KCaI2Br [Cmcm]; optB88-vdW (remark: doubtful: it includes the strain energy of another functional's geometry); excess enthalpy over a mechanical mixture of Cmcm KCaBr$_{3}$ and Cmcm KCaI$_{3}$ -3.214 meV per atom
ordered KCaI$_{0.5}$Br$_{2.5}$ [Amm2]; mBEEF; excess enthalpy over a mechanical mixture of Cmcm KCaBr$_{3}$ and Cmcm KCaI$_{3}$ 9.357 meV per atom